Computed values

With r2SCAN, we obtain for chalcopyrite AgInS2 (I-42d) a net spin moment of 0.0 μB per atom.
With r2SCAN, we obtain for orthorhombic Cu₂ZnTiSe₄ (Pmn2₁) a bulk modulus B0 of 69 GPa.
Calculations on Te2O5 (P21) with G0W0 with spin-orbit coupling yield a calculated VBM–CBM gap of 3.9 eV.
With r2SCAN, we obtain for a rhombohedral Y₂Al₃Si(022̄1) slab (R3̄m) a WF of 3.7 eV.
Calculations on an orthorhombic Ni₄Nb₂O₉(100) slab (Pbcn) with r2SCAN+U+rVV10 yield a surface energy per unit area of 1.4 J m⁻².
Calculations on the (120) surface of W3Cr5 (Amm2) with r2SCAN yield a surface energy per unit area of 3.3 J m⁻².
Calculations on Th5Bi3 (P63/mcm) with r2SCAN+rVV10 (remark: the magnetic order is undecided) yield a net spin moment of 0.2 μB per atom.
With r2SCAN+rVV10, we obtain for tetragonal Cu₄ZrTe₄ (I4̄2m) a theoretical density of 6.47 g/cm³, a formation energy ΔEcp relative to the most competing phases of 58 meV atom⁻¹ and a cohesive energy of the solid of 3.97 eV atom⁻¹.
Calculations on a hexagonal DyZnGa(0001) slab (P6₃/mmc) with r2SCAN yield a surface energy per unit area of 1.4 J m⁻².
Calculations on Sr24TaV15O64 (R3m) with r2SCAN yield an average volume per atom of 14 A^3/atom.
With r2SCAN, we obtain for a monoclinic YZr₂N₃(101̄) slab (C2/m) a WF of 1.8 eV.
With Boltzmann equation in r2SCAN+rVV10, with Se's mass set to 300, we obtain for Y6GaTe3Se2 (C2/m) (temperature: 300, mass of: Se, mass: 300.0) an average frequency-normalised phonon broadening at 300 K from Boltzmann transport in r2SCAN with a modified mass for one element of 0.75 %, a relative coherence contribution to the lattice thermal conductivity at 300 K (BTE, r2SCAN, one element's mass changed) of 3.46 %, a Γ_4ph/Γ_total of heat-carrying phonons at 300 K (r2SCAN, BTE, mass of one element changed) of 7.5 % and a mean free path Λ50 at which the normalized cumulative κ_lat reaches 0.5 (r²SCAN BTE, one element's mass modified, T = 300 K) of 58.5 nm.
With HSE06, we obtain for CuAlCr4S8 (F-43m) a calculated VBM–CBM gap of 2.1 eV.
Calculations on Cs12Au6Sn (Im-3) with r2SCAN yield a ΔEf of -0.2 eV atom⁻¹.
With G0W0 with spin-orbit coupling, we obtain for BaZn2O3 (I4/mmm) a calculated VBM–CBM gap of 3.2 eV.
Calculations on BaGa12O19 (P63mc) with HSE06 yield an average volume per atom of 11 A^3/atom.